At the transition-state theory on ωB97M-V//r2SCAN+rVV10 level, the reaction [C6H6N]* + HfCp(OMe)3 → OMe* + [C6H6N]Hf(C5H5)(OMe)2 (HfCp(OMe)3 = (cyclopentadienyl)trimethoxohafnium) at a full inhibitor layer of aniline (bound by aniline + OH* → C6H6N* + H2O; 4.2 per nm²), less one molecule per cell, on amorphous HfO2 with 6.7 OH per nm² (1.19 nm² cell, gas at 10 Pa) (remark: not checked against measurements; from a constrained structure, not a true saddle; in the adsorbed product the ligand only bridges to the surface; one patch of a glass that a learned potential made; the products lie above the transition state; with estimated vibrations) shows a log10 of net reaction events per site per second at 150 °C, disregarding competing reactions of -6.5, a log10 of net reaction events per site per second at 250 °C, disregarding competing reactions of -7.1 and a log10 of net reaction events per site per second at 350 °C, disregarding competing reactions of -7.5.
According to optB88-vdW//r2SCAN+rVV10, the reaction [C8H20NSi]* + Hf(NMe2)4 → NMe2* + [C8H20NSi]Hf(NMe2)3* (Hf(NMe2)4 = tetrakis(dimethylamido)hafnium) at a full inhibitor layer of (tert-butyl)(dimethylamino)dimethylsilane (bound by SiMe2(tBu)(NMe2) → SiC8H20N* + ½ H2; 2.0 per nm²) on bare W(110) (1.48 nm² cell) (remark: not checked against measurements; from a constrained structure, not a true saddle) has a transition-state energy relative to the separated reactants of 3.29 eV and a transition-state energy relative to the adsorbed state of 4.25 eV.